DFT results

P42/nmc HfO2(100) on I-4 Cu2ZnSnS4(100) by r2SCAN+rVV10 with HSE06 band edges => valence band step from Cu$_2$ZnSnS$_4$ to HfO$_2$ -2.86 eV, conduction band step from Cu$_2$ZnSnS$_4$ to HfO$_2$ 2.12 eV
InP(110) (F$\bar{4}$3m)/CuAlTe$_2$(110) (I$\bar{4}$2d) heterojunction, lattice match 3 by r2SCAN+rVV10 with HSE06 band edges (remark: this method missed its lab check) => valence band step from CuAlTe$_2$ to InP -0.33 eV, conduction band step from CuAlTe$_2$ to InP -1.06 eV
Al$_5$C$_3$N(0001) (P6$_3$/mmc)/InAs(111)A (F$\bar{4}$3m) heterojunction by r2SCAN+rVV10 with HSE06 band edges => valence band step from InAs to Al$_5$C$_3$N -0.76 eV, conduction band step from InAs to Al$_5$C$_3$N 1.25 eV
AlAs(110) (F$\bar{4}$3m)/AlGaAs$_2$(100) (P$\bar{4}$m2) [zincblende (110)] heterojunction by r2SCAN+rVV10 with dielectric-dependent hybrid r2SCAN band edges (remark: not checked against measurements) => valence band step from AlGaAs$_2$ to AlAs -0.33 eV, conduction band step from AlGaAs$_2$ to AlAs 0.05 eV
SrZrO$_3$(100) (Pm$\bar{3}$m)/Ba$_3$MgNb$_2$O$_9$(01$\bar{1}$1) (P$\bar{3}$m1) heterojunction by r2SCAN+rVV10 with HSE06 band edges => valence band step from Ba$_3$MgNb$_2$O$_9$ to SrZrO$_3$ 0.27 eV, conduction band step from Ba$_3$MgNb$_2$O$_9$ to SrZrO$_3$ 0.86 eV
AgInS$_2$(103) (I$\bar{4}$2d)/CuGaTe$_2$(103) (I$\bar{4}$2d) heterojunction by r2SCAN+rVV10 with HSE06 band edges (remark: not checked against measurements) => valence band step from CuGaTe$_2$ to AgInS$_2$ -1.01 eV, conduction band step from CuGaTe$_2$ to AgInS$_2$ -0.76 eV
AlInAs$_2$(100) (P$\bar{4}$m2) [zincblende (110)]/PbTiO$_3$(100) (P4mm) heterojunction by r2SCAN+rVV10 with HSE06 band edges => valence band step from PbTiO$_3$ to AlInAs$_2$ 1.86 eV, conduction band step from PbTiO$_3$ to AlInAs$_2$ 0.41 eV
Cu$_2$ZnGeTe$_4$(001) (I$\bar{4}$)/CrN(100) (Fm$\bar{3}$m) heterojunction by r2SCAN+rVV10 with HSE06 band edges => valence band step from CrN to Cu$_2$ZnGeTe$_4$ 0.72 eV, conduction band step from CrN to Cu$_2$ZnGeTe$_4$ -0.51 eV